Simulation summary

1. BH2N(C(CH3)(NCH3))(CH3) adsorbed on Ir(111): optB88-vdW//rev-vdW-DF2 (remark: the same calculation in rev-vdW-DF2 missed its lab check; a bond is so stretched that an adsorbate may be little more than its pieces; some starts fell apart, so it may be short-lived) adsorbate binding energy (negative = attractive) -2.72 eV, formation energy referenced to gas-phase BH₃, NH₃, CH₄ and H₂ 0.36 eV
2. clean monoclinic HfO₂(1̄11) substrate after N₂O adsorption, associative (non-dissociative) adsorption at 0.76 nm⁻²: r²SCAN+rVV10 electronic adsorption energy ΔE_ads, exothermic negative -0.57 eV
3. aniline adsorbed on a free monolayer of MoS2, with one top S in 16 missing, coverage 0.72 per nm², intact: RPBE-D3//r²SCAN+rVV10 (remark: not checked against measurements) electronic adsorption energy ΔE_ads, exothermic negative -0.67 eV
4. HF adsorbed on a free sheet of graphene, coverage 0.77 per nm², intact: RPA@PBEsol//r²SCAN+rVV10 (remark: not checked against measurements) electronic adsorption energy ΔE_ads, exothermic negative -0.07 eV
5. Hf(NMe2)4 adsorbed on bare RuO2(110), associative (non-dissociative) adsorption at 0.85 nm⁻²: rev-vdW-DF2 (remark: the same calculation in r2SCAN+rVV10 missed its lab check; partly dissociated, with a bond stretched by over 18%; at best metastable, as a reacted form is lower in r2SCAN+rVV10) electronic adsorption energy ΔE_ads, exothermic negative -4.12 eV
6. CO adsorbed on the chlorine-terminated Si₀.₅Ge₀.₅(100) surface with a (2×1) dimer reconstruction and a single Cl on each dimer atom, associative (non-dissociative) adsorption at 0.82 nm⁻²: HSE06-D3//r²SCAN+rVV10 (remark: not checked against measurements; one random arrangement of the alloy) electronic adsorption energy ΔE_ads, exothermic negative -0.12 eV
7. N2 adsorbed on Co/Si-terminated CoSi(100): RPBE//rev-vdW-DF2 (remark: the same calculation in rev-vdW-DF2 missed its lab check) adsorbate binding energy (negative = attractive) -0.60 eV, formation energy w.r.t. NH₃(g) + H₂(g) 1.01 eV
8. CH₃CH₂CH₂CH₃ surface species on an WSi₂(112) slab (tetragonal, Si-terminated): r²SCAN+rVV10//rev-vdW-DF2 (remark: the same calculation in rev-vdW-DF2 missed its lab check) adsorbate binding energy (negative = attractive) -0.40 eV, formation energy w.r.t. CH₄(g) + H₂(g) 1.81 eV
9. BH₂Cl on Co(0001): rev-vdW-DF2 (remark: this method missed its lab check) adsorbate binding energy (negative = attractive) -2.02 eV, ΔE_form with BH₃, HCl and H₂ gases as the energy reference -2.97 eV
10. hexafluorobutadiene adsorbed on fluorinated α-Al2O3(0001), with 15.3 bridging F per nm², coverage 0.73 per nm², intact: ωB97M-V//r²SCAN+rVV10 (remark: not checked against measurements) electronic adsorption energy ΔE_ads, exothermic negative -0.39 eV
11. MoCl₅/hydroxylated anatase TiO₂(001), terminal OH density 4.7 nm⁻², associative (non-dissociative) adsorption at 0.78 nm⁻²: ωB97M-V//r²SCAN+rVV10 (remark: not checked against measurements; the real surface's reconstruction is left out) electronic adsorption energy ΔE_ads, exothermic negative -1.38 eV
12. BH3 adsorbed on α-quartz SiO2(0001) with 9.7 geminal silanols per nm², coverage 0.70 per nm², intact: RPBE-D3//r²SCAN+rVV10 (remark: the same calculation in r2SCAN+rVV10 missed its lab check; counts from the monomer, though the vapour can be largely dimers) electronic adsorption energy ΔE_ads, exothermic negative -0.73 eV
13. RuO₄ on Si-precovered Ru(0001) (11.8 Si/nm²), cell cross-section 1.02 nm^2: optB88-vdW//rev-vdW-DF2 (remark: the same calculation in rev-vdW-DF2 missed its lab check on clean surfaces; it may split as it lands; the layer has a lower arrangement that the search missed) adsorbate binding energy (negative = attractive) -8.66 eV
14. aniline adsorbed on amorphous Si3N4 with 4.3 NH2 and 4.3 NH per nm², associative (non-dissociative) adsorption at 0.86 nm⁻²: RPA@PBEsol//r²SCAN+rVV10 (remark: not checked against measurements; one small patch, and a learned potential made the glass; the surface is metastable, as it has a lower form) electronic adsorption energy ΔE_ads, exothermic negative -0.68 eV
15. SiH₃N(CH₃)₂(ads) on NiSi(111) with Ni/Si termination: RPBE//rev-vdW-DF2 (remark: the same calculation in rev-vdW-DF2 missed its lab check; some starts fell apart, so it may be short-lived) adsorbate binding energy (negative = attractive) -0.09 eV, formation energy referenced to gas-phase CH₄, NH₃, SiH₄ and H₂ 2.04 eV
16. HI adsorption on Si(100)-2×1 with a single Cl on each atom of every dimer, associative (non-dissociative) adsorption at 0.85 nm⁻²: RPBE-D3//r²SCAN+rVV10 (remark: not checked against measurements) electronic adsorption energy ΔE_ads, exothermic negative -0.16 eV
17. GaEt3 adsorbed on bare wurtzite ZnO(10-10), associative (non-dissociative) adsorption at 0.75 nm⁻²: ωB97M-V//r²SCAN+rVV10 (remark: not checked against measurements) electronic adsorption energy ΔE_ads, exothermic negative -2.13 eV
18. AlMe3 adsorbed on Ge(100)-(2×1), with one H on each dimer atom, coverage 0.78 per nm², intact: RPA@PBEsol//r²SCAN+rVV10 (remark: not checked against measurements; counts from the monomer, though the vapour can be largely dimers) electronic adsorption energy ΔE_ads, exothermic negative -0.45 eV
19. Al(C₂H₅)Br₂ adsorbed on the Al-terminated Al₃Ti(110) surface: rev-vdW-DF2 (remark: this method missed its lab check; some starts fell apart, so it may be short-lived) adsorbate binding energy (negative = attractive) -1.93 eV, formation energy w.r.t. Al(s) + HBr(g) + CH₄(g) + H₂(g) -2.67 eV
20. TiCl3 adsorbed on Al-terminated γ-TiAl(110): RPBE//rev-vdW-DF2 (remark: the same calculation in rev-vdW-DF2 missed its lab check; may include the slab's own magnetism) adsorbate binding energy (negative = attractive) -1.76 eV, reaction energy of formation from solid titanium, gaseous HCl and gaseous H₂ -4.59 eV
21. SiH3(NEt2) adsorbed on bare cubic TaN(100), distorted, associative (non-dissociative) adsorption at 0.65 nm⁻²: rev-vdW-DF2 (remark: the same calculation in r2SCAN+rVV10 missed its lab check; the thin slab distorts; the surface is metastable, as it has a lower form; at best metastable, as a reacted form is lower in r2SCAN+rVV10) electronic adsorption energy ΔE_ads, exothermic negative -2.03 eV
22. SiMe3Cl adsorbed on Mo(110), with half a layer of O in threefold hollows (2×1), associative (non-dissociative) adsorption at 0.89 nm⁻²: r²SCAN+rVV10 (remark: not checked against measurements; at best metastable, as a reacted form is lower in r2SCAN+rVV10) electronic adsorption energy ΔE_ads, exothermic negative -0.73 eV
23. CH₃(ads) on IrAl(110) with Al/Ir termination: RPBE//rev-vdW-DF2 (remark: the same calculation in rev-vdW-DF2 missed its lab check) adsorbate binding energy (negative = attractive) -1.58 eV, formation energy w.r.t. CH₄(g) + H₂(g) 0.80 eV
24. CH₃CH₂CH₂CH₃(ads) on TiN(100) with N/Ti termination: RPBE//rev-vdW-DF2 (remark: the same calculation in rev-vdW-DF2 missed its lab check) adsorbate binding energy (negative = attractive) 0.30 eV, formation energy w.r.t. CH₄(g) + H₂(g) 2.69 eV
25. Al(CH₃)Cl₂ adsorbed on the Al-terminated Al₃Ta(110) surface: rev-vdW-DF2 (remark: this method missed its lab check) adsorbate binding energy (negative = attractive) -2.01 eV, formation energy w.r.t. Al(s) + CH₄(g) + HCl(g) + H₂(g) -3.54 eV
26. atomic O adsorbed on bare monoclinic ZrO2(001), coverage 0.93 per nm²: RPBE-D3//r²SCAN+rVV10 (remark: not checked against measurements; the surface is metastable, as it has a lower form) electronic adsorption energy ΔE_ads, exothermic negative -2.74 eV, adsorption energy per half O₂ molecule consumed, free O₂ as reference 0.16 eV
27. CH₂ adsorption complex on clean Rh(111), associative (non-dissociative) adsorption at 1.01 nm⁻²: RPBE (remark: the same calculation in r2SCAN+rVV10 missed its lab check; at best metastable, as a reacted form is lower in r2SCAN+rVV10) electronic adsorption energy ΔE_ads, exothermic negative -3.81 eV
28. CH₃I(ads) on NiAl(110) with Al/Ni termination: RPBE//rev-vdW-DF2 (remark: the same calculation in rev-vdW-DF2 missed its lab check) adsorbate binding energy (negative = attractive) 0.10 eV, ΔE_form with CH₄, HI and H₂ gases as the energy reference 0.83 eV
29. AlI3 adsorbed on Al/Rh-terminated RhAl(110): optB88-vdW//rev-vdW-DF2 (remark: the same calculation in rev-vdW-DF2 missed its lab check; some starts fell apart, so it may be short-lived) adsorbate binding energy (negative = attractive) -2.98 eV, reaction energy of formation from solid aluminum, gaseous HI and gaseous H₂ -5.94 eV
30. Si(nPr)Cl3 adsorbed on bare β-Mo2N(001), associative (non-dissociative) adsorption at 0.69 nm⁻²: rev-vdW-DF2 (remark: the same calculation in r2SCAN+rVV10 missed its lab check; the surface is metastable, as it has a lower form; at best metastable, as a reacted form is lower in r2SCAN+rVV10; a bond of the surface opens) electronic adsorption energy ΔE_ads, exothermic negative -1.77 eV
31. Ti(OMe)4 adsorbed on bare Cu(111), associative (non-dissociative) adsorption at 1.14 nm⁻²: r²SCAN+rVV10 (remark: this method missed its lab check; counts from the monomer, though the vapour can be largely dimers) electronic adsorption energy ΔE_ads, exothermic negative -1.25 eV
32. atomic F adsorbed on GaAs(100)-(2×2), ending in As dimers with one H each, surface concentration 0.78E14 cm-2: rev-vdW-DF2//r²SCAN+rVV10 (remark: not checked against measurements; a self-trapped state could be lower; the gap nearly closes, so it's sensitive to the cell and method) electronic adsorption energy ΔE_ads, exothermic negative -3.52 eV, adsorption energy per half F₂ molecule consumed, free F₂ as reference -2.34 eV